{"compound": "Ti3Au2N2", "space_group": "R-3m", "method": "r2SCAN", "net moment [μB/atom]": 0.2}
{"compound": "LuLiO2", "space_group": "R-3m", "method": "r2SCAN", "net moment [μB/atom]": 0.0}
{"compound": "Ti3MnO6", "space_group": "I41/amd", "method": "r2SCAN", "remark": "the magnetic order is undecided", "largest atomic moment [μB]": 3.97, "magnetisation [T]": 0.00, "size of the spin polarisation at Fermi level [%]": 0.00, "lead of parallel spins over the best other order [meV per magnetic atom]": -9}
{"compound": "Sn2ZnBeAs4", "space_group": "I-4", "method": "G0W0 with spin-orbit coupling", "calculated band gap [eV]": 1.1}
{"compound": "GaPtRhFe3", "space_group": "Imm2", "method": "r2SCAN", "bulk modulus [GPa]": 199}
{"compound": "Be2TeSe", "space_group": "I-42d", "method": "G0W0 with spin-orbit coupling", "calculated band gap [eV]": 3.4}
{"compound": "Ti9Si5Te2", "space_group": "P21/c", "method": "r2SCAN", "states at Fermi level [per eV per atom]": 0.57}
{"compound": "Ba3BO3P", "space_group": "P63/mmc", "method": "HSE06", "calculated band gap [eV]": 2.3}
{"compound": "WKO3", "space_group": "Cmcm", "method": "r2SCAN", "shear modulus [GPa]": 59, "Young's modulus [GPa]": 152}
{"compound": "CsNO2", "space_group": "P3121", "method": "r2SCAN", "calculated least direct gap [eV]": 2.51}
{"compound": "MnCo3NiAl5", "space_group": "R3m", "method": "r2SCAN", "largest atomic moment [μB]": 3.36, "magnetisation [T]": 0.56, "size of the spin polarisation at Fermi level [%]": 38, "lead of parallel spins over the best other order [meV per magnetic atom]": 19}
{"compound": "CCdTS", "space_group": "I-4", "system": "(112)-oriented surface", "method": "r2SCAN+rVV10", "remark": "may be polar", "surface energy [J/m2]": 0.6}